Formula, Space group, Case, Method, Remark, Result
quartz (silica), #154, "F–H complex (F_{O}–H_{i}), total magnetization (μB): 1 for q = +1, 0 for q = 0", DD-r2SCAN, one charge is never the lowest (negative U), donor level (+/0) above Ev 2.91 eV; donor level (+/0) below Ec 7.67 eV
monoclinic hafnium oxide, #14, "S–W complex (SO–WHf), charge +1, spin 1/2, on the O site with 4 Hf at a mean 2.20 Å, about C1 symmetry, nucleus: O with 1 W at 1.95 Å and 2 Hf at 2.10 Å, 1.95 Å from the atom with the most spin", HSE, -, isotropic hyperfine interaction with the oxygen-17 nucleus 0.04 MHz; ¹⁷O anisotropic hfi parameter (A∥ − a)/2 -5.53 MHz; ∫(ρ↑ − ρ↓) dV over the atom's Voronoi cell 0.035 electrons; integrated p spin density inside the atomic PAW sphere 0.012 electrons
incoming O atom adsorbed on Mo(321) with 3.0 (CH3)3CN per nm² already on the surface, -, 1.67 nm² of surface per periodic cell, RPBE//rev-vdW-DF2, the same calculation in rev-vdW-DF2 missed its lab check on clean surfaces; the layer has a lower arrangement that the search missed; the search may have missed a lower arrangement of the layer; the clean surface's cell may differ in width, ΔΔE_ads vs. clean surface (positive = weaker binding) 0.15 eV